Calculated properties

We ran DFT (LDA) on TaMn [#65] and found that its density of states at the Fermi level is 1.130 states/eV per atom, its mean Fermi velocity is 3.554 10⁵ m/s, its spin polarisation near the Fermi level is 26.72 % and its largest spin moment on one atom is 0.374 μB. We ran rev-vdW-DF2 on TiSiTe₂ [#25] and found that its density of states at the Fermi level is 0.527 states/eV per atom. When PtNiCu₂ [#12] (biaxial ε∥ = +1.5%, (010) plane) is calculated with DFT-PBE, the density of states at the Fermi level is 0.598 states/eV per atom, the mean Fermi velocity is 4.566 10⁵ m/s, the energy relative to the unstrained cell is 5.607 meV/atom and the mean in-plane stress, positive in tension is 4.541 GPa. We ran vdW-DF-cx on PtCo₃GeSi₃ [#6] and found that its density of states at the Fermi level is 0.326 states/eV per atom.